Computed values

Q: What does r2SCAN meta-GGA give for Ca3Zn4 in Cmcm?
A: The dip position in the reflection spectrum is 450 nm and the reflectance at the dip minimum is 55 %.

Q: What does r2SCAN meta-GGA give for Mg8Ni2Ir in C2/m?
A: The dip position in the reflection spectrum is 550 nm and the reflectance at the dip minimum is 56 %.

Task: estimate the r2SCAN meta-GGA result for TaPd2Ag in P4/mmm.
Answer: dip position in the reflection spectrum 440 nm and reflectance at the dip minimum 45 %

Task: estimate the r2SCAN meta-GGA result for Mg3TaRh4 in R-3m.
Answer: dip position in the reflection spectrum 390 nm and reflectance at the dip minimum 46 %

Q: What does r2SCAN meta-GGA give for VZn3 in P4/mmm?
A: The dip position in the reflection spectrum is 400 nm and the reflectance at the dip minimum is 43 %.

Task: estimate the r2SCAN meta-GGA result for CaPdCuGe2 in I-4m2.
Answer: dip position in the reflection spectrum 500 nm and reflectance at the dip minimum 33 %

Q: What does r2SCAN meta-GGA give for LaPd4B in P6/mmm?
A: The dip position in the reflection spectrum is 740 nm and the reflectance at the dip minimum is 54 %.

Q: What does r2SCAN meta-GGA give for CaPt4Au in F-43m?
A: The dip position in the reflection spectrum is 400 nm and the reflectance at the dip minimum is 52 %.

Task: estimate the r2SCAN meta-GGA result for SrNi2P in R-3m.
Answer: dip position in the reflection spectrum 520 nm and reflectance at the dip minimum 40 %

Task: estimate the r2SCAN meta-GGA result for TaCoRuIr in Pmmm.
Answer: dip position in the reflection spectrum 690 nm and reflectance at the dip minimum 56 %

Task: estimate the r2SCAN meta-GGA result for Sc6GaSn2 in P-62m.
Answer: dip position in the reflection spectrum 410 nm and reflectance at the dip minimum 42 %

Q: What does r2SCAN meta-GGA give for Mg6IrAg5 in Immm?
A: The dip position in the reflection spectrum is 570 nm and the reflectance at the dip minimum is 66 %.

Task: estimate the r2SCAN meta-GGA result for Ti2Co3Ni in R-3m.
Answer: dip position in the reflection spectrum 460 nm and reflectance at the dip minimum 56 %

Q: What does r2SCAN meta-GGA give for Ca8CuGa2 in C2/m?
A: The dip position in the reflection spectrum is 570 nm and the reflectance at the dip minimum is 52 %.

Q: What does r2SCAN+U give for SrLaMnO4 in I4mm?
A: The dip position in the reflection spectrum is 540 nm and the reflectance at the dip minimum is 6 %.

Q: What does r2SCAN+rVV10 give for HgCd2In2Br6 in P2/m?
A: The dip position in the reflection spectrum is 550 nm and the reflectance at the dip minimum is 13 %.

Q: What does r2SCAN+rVV10 give for La3CTe2 in C2/c?
A: The dip position in the reflection spectrum is 510 nm and the reflectance at the dip minimum is 29 %.

Task: estimate the r2SCAN meta-GGA result for TaVCrRu in P4mm.
Answer: dip position in the reflection spectrum 460 nm and reflectance at the dip minimum 56 %

Task: estimate the r2SCAN meta-GGA result for RbPtPb2 in Cmcm.
Answer: dip position in the reflection spectrum 400 nm and reflectance at the dip minimum 40 %

Task: estimate the r2SCAN meta-GGA result for LaAlSi2 in P-3m1.
Answer: dip position in the reflection spectrum 540 nm and reflectance at the dip minimum 43 %

Q: What does r2SCAN meta-GGA give for SrZnSi in P63/mmc?
A: The dip position in the reflection spectrum is 440 nm and the reflectance at the dip minimum is 29 %.

Q: What does r2SCAN meta-GGA give for Er3Cu4Si4 in Immm?
A: The dip position in the reflection spectrum is 530 nm and the reflectance at the dip minimum is 45 %.

Task: estimate the r2SCAN meta-GGA result for CaRh2Sn2 in I4/mmm.
Answer: dip position in the reflection spectrum 500 nm and reflectance at the dip minimum 42 %

Task: estimate the r2SCAN meta-GGA result for YCu2Al4 in Pnma.
Answer: dip position in the reflection spectrum 720 nm and reflectance at the dip minimum 52 %

Q: What does r2SCAN meta-GGA give for YAl2Si2 in P-3m1?
A: The dip position in the reflection spectrum is 610 nm and the reflectance at the dip minimum is 44 %.

Task: estimate the r2SCAN meta-GGA result for TiMo5Ga2 in P-4m2.
Answer: dip position in the reflection spectrum 480 nm and reflectance at the dip minimum 56 %

Task: estimate the r2SCAN meta-GGA result for Sr2MgCu3Ge4 in P-4m2.
Answer: dip position in the reflection spectrum 500 nm and reflectance at the dip minimum 31 %

Task: estimate the r2SCAN meta-GGA result for La3BC2Br2 in Pnma.
Answer: dip position in the reflection spectrum 610 nm and reflectance at the dip minimum 17 %

Q: What does r2SCAN meta-GGA give for Ba4Bi3O11 in Amm2?
A: The dip position in the reflection spectrum is 450 nm and the reflectance at the dip minimum is 12 %.

Q: What does r2SCAN meta-GGA give for Co4Ni3 in Immm?
A: The dip position in the reflection spectrum is 540 nm and the reflectance at the dip minimum is 61 %.

Q: What does r2SCAN+rVV10 give for TaS5 in P21/m?
A: The dip position in the reflection spectrum is 440 nm and the reflectance at the dip minimum is 27 %.

Task: estimate the r2SCAN meta-GGA result for LaAu4Al8Si in P4mm.
Answer: dip position in the reflection spectrum 580 nm and reflectance at the dip minimum 42 %